Computed values

rhombohedral Sc$_{2}$Na$_{3}$Se$_{3}$ (R$\bar{3}$m, No. 166) / r2SCAN meta-GGA / bulk modulus B: 24 GPa
NaY2S3 (P63/mmc) / r2SCAN meta-GGA / magnetization M: 0.00 Bohr magnetons per atom
triclinic NO$_{3}$SBF$_{4}$ (P$\bar{1}$, No. 2) / rev-vdW-DF2 / E$_{f}$: -1.69 eV/atom
hexagonal VO$_{2}$F (P6$_{3}$/m, No. 176) / r2SCAN meta-GGA / high-frequency dielectric constant ε$_{∞}$ (r2SCAN): 3.23
monoclinic Ta$_{2}$ThSrO$_{8}$ (P2, No. 3) / r2SCAN meta-GGA / mass density: 8.28 g/cc / cohesion energy: 7.34 eV/atom
orthorhombic BiNi$_{5}$La$_{12}$ (Immm, No. 71) / r2SCAN meta-GGA / atomic volume: 29.4 Å^3/atom
rhombohedral Sc$_{6}$NiMgO$_{12}$ (R$\bar{3}$, No. 148), temperature: 300 / Boltzmann equation in r2SCAN / directionally averaged lattice contribution to the thermal conductivity at 300 K (DFT, r2SCAN): 17.7 W/(m K) / κ$_{lat}$ along the lowest-conductivity axis (T = 300 K, BTE, r²SCAN): 17.46 W/(m K) / κ$_{ph}$ anisotropy ratio (max/min, 300 K, r2SCAN-BTE): 1.04 / average phonon broadening relative to mode frequency at 300 K from the BTE with the r2SCAN functional: 0.89 % / off-diagonal share of the lattice thermal conductivity at 300 K from r2SCAN Boltzmann transport: 3.57 %
cubic Pr$_{4}$As$_{3}$ (I$\bar{4}$3d, No. 220), (211) surface plane / r2SCAN+rVV10 / surface formation energy: 1.15 J m⁻²